formula & system & theory & remark & result \\
\hline
MeOH adsorbed on Si(100)-(2×1), with one Cl on each dimer atom & coverage 0.85 per nm², intact & RPA+rSE@PBEsol//r2SCAN+rVV10 & not checked against measurements & E$_{ads}$ (negative for stable adsorption) -0.23 eV \\
atomic Cl adsorbed on α-cristobalite SiO2(101) with 2.4 OSiMe3 and 2.4 OH per nm² & coverage 0.61 per nm² & HSE06-D3//r2SCAN+rVV10 & not checked against measurements; one of several forms of this termination; at best metastable, as a reacted form is lower in r2SCAN+rVV10 & E$_{ads}$ (negative for stable adsorption) -0.44 eV; adsorption energy per half Cl$_2$ molecule consumed, free Cl$_2$ as reference 0.87 eV \\
cyclo[C(CH2CH3)CH2CH2CH2CH] adsorbed on Mo(110) & - & optB88-vdW//rev-vdW-DF2 & the same calculation in rev-vdW-DF2 missed its lab check & adsorption energy (negative values indicate binding) -1.62 eV; formation energy (reference species: CH$_4$(g), H$_2$(g)) 4.26 eV \\
SiCl$_3$OC(CH$_3$)(CHC(CH$_3$)(O))(ad) on the (011) face of PtSi ending in a layer of Si (b axis shortest, c axis longest) & - & rev-vdW-DF2 & this method missed its lab check; a lower, chelated state may have been missed & adsorption energy (negative values indicate binding) -2.53 eV; formation energy relative to CH$_4$(g), H$_2$O(g), SiH$_4$(g), HCl(g) and H$_2$(g) -0.02 eV \\
HCl adsorbed on aminated monoclinic HfO$_2$ (001) with surface densities of 3.8 bridging NH$_2$ and 3.8 bridging OH per nm² & undissociated, 0.95 molecules/nm² & HSE06-D3//r2SCAN+rVV10 & not checked against measurements; the surface is metastable, as it has a lower form; at best metastable, as a reacted form is lower in r2SCAN+rVV10 & E$_{ads}$ (negative for stable adsorption) -0.37 eV \\
O$_3$ on the clean rutile SnO$_2$(110) surface & undissociated, 0.78 molecules/nm² & HSE06-D3//r2SCAN+rVV10 & depends on the slab's thickness & E$_{ads}$ (negative for stable adsorption) -0.92 eV \\
W(NtBu)2(NMe2)2 adsorbed on TiN(111), with a full layer of O in the places of the next N, and H on one O in three & undissociated, 0.62 molecules/nm² & r2SCAN+rVV10 & not checked against measurements; an idealized termination; at best metastable, as a reacted form is lower in r2SCAN+rVV10 & E$_{ads}$ (negative for stable adsorption) -1.35 eV \\
O2 adsorbed on Ge(100)-(2×1), with one H on each dimer atom & coverage 0.78 per nm², intact & HSE06-D3//r2SCAN+rVV10 & not checked against measurements; at best metastable, as a reacted form is lower in r2SCAN+rVV10; a bond of the surface opens & E$_{ads}$ (negative for stable adsorption) -0.90 eV \\
SiMe3F adsorbed on hydroxylated monoclinic ZrO2(-111), with 4.5 bridging OH per nm² & undissociated, 0.75 molecules/nm² & RPBE-D3//r2SCAN+rVV10 & not checked against measurements; at best metastable, as a reacted form is lower in r2SCAN+rVV10 & E$_{ads}$ (negative for stable adsorption) -0.68 eV \\
adsorbed NHNH on Pt(111) & - & optB88-vdW//rev-vdW-DF2 & the same calculation in rev-vdW-DF2 missed its lab check & adsorption energy (negative values indicate binding) -1.51 eV; formation energy (reference species: NH$_3$(g), H$_2$(g)) 1.67 eV \\
HF/(2×2)-O/Ru(0001) with a quarter monolayer of hcp-site O & undissociated, 0.99 molecules/nm² & RPA@PBEsol//r2SCAN+rVV10 & not checked against measurements & E$_{ads}$ (negative for stable adsorption) -0.28 eV \\
OH/β-Ga$_2$O$_3$(010) adsorption system, bare surface & undissociated, 0.73 molecules/nm² & rev-vdW-DF2//r2SCAN+rVV10 & not checked against measurements; the gap nearly closes, so it's sensitive to the cell and method; the surface is metastable, as it has a lower form & E$_{ads}$ (negative for stable adsorption) -3.41 eV \\
atomic H adsorbed on β-Si3N4(0001) with 6.0 NH2 and 6.0 NH per nm² & coverage 0.67 per nm² & r2SCAN+rVV10 & not checked against measurements; a self-trapped state could be lower & E$_{ads}$ (negative for stable adsorption) -0.26 eV; adsorption energy per half H$_2$ molecule consumed, free H$_2$ as reference 2.08 eV \\
adsorbed SiCl$_2$ on Cu(111) & - & optB88-vdW//rev-vdW-DF2 & the same calculation in rev-vdW-DF2 missed its lab check & adsorption energy (negative values indicate binding) -1.85 eV; E$_f$ [HCl(g)/SiH$_4$(g)/H$_2$(g) reference] -2.10 eV \\
SiClI$_3$ adsorbed on NiSi(111) exposing both Ni and Si atoms & - & r2SCAN+rVV10//rev-vdW-DF2 & the same calculation in rev-vdW-DF2 missed its lab check & adsorption energy (negative values indicate binding) -0.81 eV; formation energy relative to HCl(g), SiH$_4$(g), HI(g) and H$_2$(g) -3.67 eV \\
Hf(NEtMe)4 adsorbed on bare α-Al2O3(0001) & undissociated, 0.73 molecules/nm² & RPBE-D3//r2SCAN+rVV10 & not checked against measurements & E$_{ads}$ (negative for stable adsorption) -5.45 eV \\
SiH3N(CH3)2 adsorbed on W(110) & - & r2SCAN+rVV10//rev-vdW-DF2 & the same calculation in rev-vdW-DF2 missed its lab check & adsorption energy (negative values indicate binding) -3.77 eV; formation energy relative to CH$_4$(g), NH$_3$(g), SiH$_4$(g) and H$_2$(g) -1.91 eV \\
tBuNH2 adsorbed on bare C54-TiSi2(001) & undissociated, 0.64 molecules/nm² & rev-vdW-DF2 & not checked against measurements; the thin slab distorts; the surface is metastable, as it has a lower form & E$_{ads}$ (negative for stable adsorption) -1.43 eV \\
Hacac adsorbed on Al-terminated θ-CuAl2(001) & Hacac: acetylacetone (enol) & rev-vdW-DF2 & this method missed its lab check & adsorption energy (negative values indicate binding) -2.00 eV; E$_f$ [CH$_4$(g)/H$_2$O(g)/H$_2$(g) reference] 3.29 eV \\
Sn(NMe2)4 adsorbed on fluorinated wurtzite ZnO(10-10), with 11.9 F per nm² & coverage 0.75 per nm², intact & HSE06-D3//r2SCAN+rVV10 & not checked against measurements; the surface is metastable, as it has a lower form; a bond of the surface opens & E$_{ads}$ (negative for stable adsorption) -2.41 eV \\
CO on θ-TaN(0001) with a full NH layer in place of the next N layer & undissociated, 1.12 molecules/nm² & RPA@PBEsol//r2SCAN+rVV10 & not checked against measurements; an idealized termination; a bond of the surface opens & E$_{ads}$ (negative for stable adsorption) -0.27 eV \\
MoOI$_3$(ads) on Mo$_3$Si(110) with Si termination & - & optB88-vdW//rev-vdW-DF2 & the same calculation in rev-vdW-DF2 missed its lab check & adsorption energy (negative values indicate binding) -4.12 eV; reaction energy to form it from solid molybdenum and gaseous HI, H$_2$O and H$_2$ -5.19 eV \\
SiMe2(NMe2)2 adsorbed on amorphous InGaZnO4 with 6.9 OH per nm² & coverage 0.86 per nm², intact & HSE06-D3//r2SCAN+rVV10 & not checked against measurements; one small patch, and a learned potential made the glass; the surface is metastable, as it has a lower form; a bond of the surface opens & E$_{ads}$ (negative for stable adsorption) -1.36 eV \\
atomic H adsorbed on fluorinated rutile GeO2(110), with 5.6 terminal F and 5.6 bridging F per nm² & coverage 0.93 per nm² & RPBE-D3//r2SCAN+rVV10 & not checked against measurements; a self-trapped state could be lower; the gap nearly closes, so it's sensitive to the cell and method; depends on the slab's thickness & E$_{ads}$ (negative for stable adsorption) -2.32 eV; adsorption energy per half H$_2$ molecule consumed, free H$_2$ as reference -0.03 eV \\
adsorbed CH$_3$C(O)NCH$_2$ on Rh(111) & - & optB88-vdW//rev-vdW-DF2 & the same calculation in rev-vdW-DF2 missed its lab check & adsorption energy (negative values indicate binding) -2.43 eV; formation energy relative to CH$_4$(g), NH$_3$(g), H$_2$O(g) and H$_2$(g) 2.40 eV \\
Al(C$_2$H$_5$)$_2$(acac) adsorbed on Al/Ir-terminated IrAl(110) & acac: acetylacetonate & rev-vdW-DF2 & this method missed its lab check; a bond is so stretched that an adsorbate may be little more than its pieces & adsorption energy (negative values indicate binding) -1.98 eV; reaction energy to form it from solid aluminum and gaseous CH$_4$, H$_2$O and H$_2$ 4.25 eV \\